{"compound": "AlHg2LiSe4", "space_group": "I-42m, No. 121", "method": "r2SCAN meta-GGA", "hole effective mass mh* harmonically averaged over directions [m0]": 0.294}
{"compound": "Ga3N7PSc5", "space_group": "P3m1, No. 156", "method": "HSE06 hybrid DFT", "computed smallest direct gap [eV]": 0.633}
{"compound": "BiIn2Pd4SbZr4", "space_group": "I-4, No. 82", "system": "+1% biaxial strain parallel to (001)", "method": "vdW-DF2", "computed band gap Eg [eV]": 0.43}
{"compound": "Hf5Ni3", "space_group": "P4/mmm, No. 123", "method": "RPA@r2SCAN", "E_form [eV/atom]": -0.31}